DFT results

| crystal | space group | system | functional | remark | result |
|---|---|---|---|---|---|
| gaseous W(CO)5(PMe3)⁺ | - | doublet, cation of: pentacarbonyl(trimethylphosphine)tungsten | ωB97X-D3(BJ) | - | W Hirshfeld charge 0.09 e; lowest CO ligand charge (Hirshfeld) 0.09 e; most positive carbonyl ligand charge (Hirshfeld) 0.11 e; Hirshfeld group charge on the Me3P ligand 0.46 e; Hirshfeld spin on W 0.63; lowest Hirshfeld spin population among the carbonyl ligands 0.06 |
| β-gallium oxide | - | N_O–Zn_Ga pair, defect charge +3, electron spin 1/2, Ga site with 4 bonds to O averaging 1.84 Å plus O site with 3 bonds to Ga averaging 1.91 Å, symmetry close to Cs | PBEsol on HSE06 geometries | - | N↑ − N↓ summed over all Ga atoms 0.04 electrons; N↑ − N↓ summed over all N atoms 0.58 electrons; N↑ − N↓ summed over all O atoms 0.35 electrons; N↑ − N↓ summed over all Zn atoms 0.03 electrons |
| rutile cell of 16 TiO2 formula units in which 1 Sr and 2 Ta occupy Ti sites | - | stress-free P1 cell, most stable atomic arrangement found, axes from the ideal rutile unit cell (a ≤ b) | DFT (LDA) | the same calculation in r2SCAN+rVV10 missed its lab check; the rutile cell can't hold a distortion that may lower it; the cell is polar, so this may be a frozen ferroelectric's response; undoped rutile TiO2 comes out much too soft | soft-mode frequency along the a axis 45 cm-1; polar soft-mode frequency ωSM along b 45 cm-1; soft-mode frequency (E ∥ c) 71 cm-1; Δε_soft/ε_ion along a 0.13; proportion of the ionic dielectric response along b arising from the soft phonon 0.18; soft-mode fraction of the ionic dielectric constant along c 0.33 |
| CH2CH2OH adsorbed on Ru(0001) already carrying 11.8 F adatoms per square nanometre | - | slab cell with a surface area of 1.02 nm² | rev-vdW-DF2 | this method missed its lab check on clean surfaces | ΔEf (vs. CH4(g), H2O(g), H2(g)) 1.63 eV; adsorption energy relative to that on the clean surface (positive = destabilized) 0.44 eV |
| interstitial O near the interface of SiO2 on the polar faces of 4H-SiC | - | 0.6 Å into the amorphous SiO2 from interface 2, the C face, (000-1), of 4H-SiC against SiO2, bonded to 2 Si at charge 0, bonded to 2 Si at charge -2 | DFT-r2SCAN | one site in one model; includes a wider rearrangement of the stack; its rebonding leaves an atom further out short of a bond; the defect moves or rebonds away from this site; not converged with the cell's size; the same calculation in HSE06 missed its lab check | 0/-2 trap level above the valence band edge of 4H-SiC 2.27 eV |
| a-InGaZnO (In:Ga:Zn = 1:2:1) | - | Ga atom (neighbours O at 1.86, 1.90 and 1.93 Å; H at 1.54 Å; nearest metal Ga at 3.21 Å; 1.54 Å from the defect) at interstitial H (charge -1; as H on metal; nearest metals Ga at 1.5 Å, Ga at 2.6 Å, Ga at 2.8 Å, Ga at 3.4 Å and Zn at 3.4 Å) | DFT-r2SCAN | such values missed their lab check; a learned potential made the glass; usually not the lowest form at this charge; includes a lasting rearrangement of the glass | C_Q (e²qQ/h) of ⁷¹Ga -28.6 MHz; EFG tensor asymmetry 0.35 |
| 2H-aluminum nitride | - | Ge_Al–Sc_Al pair, charge 0, spin 1/2, about C1 symmetry, nucleus: Al with 4 N at 1.88 to 1.89 Å, 3.17 Å from the atom with the most spin | DD-PBE0 on HSE06 geometries | this charge is never the stable one | ²⁷Al quadrupolar coupling constant 1.70 MHz; ∫(ρ↑ − ρ↓) dV over the atom's Voronoi cell 0.013 electrons |
| Mo(CO)6 adsorbed on bare GaAs(110) | - | coverage 0.74 per nm², intact | r2SCAN+rVV10 | - | slab deformation energy 0.01 eV; distortion energy of the adsorbate, E_dist,ads 0.01 eV; interaction energy of the strained adsorbate and surface in the distortion/interaction analysis -0.59 eV; ΔEc,nl on adsorption (nonlocal dispersion term) -0.38 eV |
| aqueous cleavage of the Si-O bond of SiF3-OAl(OH)3⁻ (a cluster model of a silicate of Al) by acid hydrolysis with H3O⁺ | - | microsolvated by 3 extra waters, 1 mol/L etchant, associative route | LC-ωPBE-D3(BJ)/SMD//B3LYP-D4 | this method missed its lab check; includes the metal's uptake of water; the metal may hold too few waters; forms with a further bridge, which can be much lower, were left out | free energy of the product complex with respect to the isolated reactants at 25 °C 8.5 kJ mol⁻¹ |
| SiO2 | - | recoiling Si atom, α-quartz structure, bonded to 4 O, 180-atom cell at 0 K, kicked along [0.27 -1 0.73 -0.64], 49° from pointing at a bonded neighbour, on a line that passes 1.2 Å from the O atom 3.3 Å ahead, one trajectory after a recoil of 35.7 eV | r2SCAN molecular dynamics | - | potential energy relative to the perfect crystal at 414.07 fs 11.83 eV |
| formation of cyclo[C(CH2CH3)(SiI)CHCHCHCH]* and I* from cyclo[C(CH2CH3)(SiI2)CHCHCHCH]* on the CoSi2(110) facet with Co/Si termination | - | - | harmonic transition-state theory on rev-vdW-DF2 | this method missed its lab check on barriers | base-10 logarithm of the forward reaction rate constant in s⁻¹ at 200 °C 11.9; base-10 logarithm of the forward reaction rate constant in s⁻¹ at 300 °C 12.1; base-10 logarithm of the forward reaction rate constant in s⁻¹ at 400 °C 12.2; log10 of the reverse reaction rate per site in s⁻¹ at unit coverages and 300 °C 8.8 |
| 4H-SiC | P63mc | Mg on Si's site next to Sc on Si's site, in its lowest form at each charge | DD-r2SCAN | the spin is unsure; not checked against measurements | P_min (q = +1, EF at VBM), lowest principal value of the elastic dipole tensor Pij (P > 0 for expansion) 15.7 eV; elastic dipole P_mid (intermediate eigenvalue, positive for outward expansion of the crystal), charge +1, EF = VBM 29.0 eV; maximum eigenvalue of the elastic dipole tensor Pij for q = +1 and EF = E_VBM (positive = expansive) 29.4 eV |